Simulation summary

| Compound | Symmetry | Method | Result |
|---|---|---|---|
| monoclinic LiVO₂ | C2/m | r2SCAN+U | Vzz(Li) 0.033 ×10²¹ V/m²; ηQ(Li) 0.11; magnitude of the Li quadrupole coupling constant 0.032 MHz; position of the highest-frequency peak in the lithium NQR spectrum 0.016 MHz; Vzz(V) 6.24 ×10²¹ V/m²; ηQ(V) 0.84 |
| rhombohedral Tl₄La₃PuS₈ | R3̄m | r2SCAN+rVV10 | Vzz(La) 6.05 ×10²¹ V/m²; ηQ(La) 0.20; magnitude of the La quadrupole coupling constant 30.1 MHz; position of the highest-frequency peak in the lanthanum NQR spectrum 6.43 MHz |
| tetragonal ordered LiHf₀.₅Ti₀.₅PdIn | P4̄m2 | r2SCAN | Vzz(Li) 0.00 ×10²¹ V/m²; Vzz(Hf) -1.18 ×10²¹ V/m²; ηQ(Hf) 0.00; magnitude of the Hf quadrupole coupling constant 95.9 MHz; position of the highest-frequency peak in the hafnium NQR spectrum 20.6 MHz; Vzz(Ti) 0.34 ×10²¹ V/m² |
| Tl2HfCl2F4 | C2/m | r2SCAN+rVV10 | Vzz(Tl) 5.61 ×10²¹ V/m²; ηQ(Tl) 0.56; Vzz(Hf) 40.1 ×10²¹ V/m²; ηQ(Hf) 0.26; magnitude of the Hf quadrupole coupling constant 3265 MHz; position of the highest-frequency peak in the hafnium NQR spectrum 695 MHz |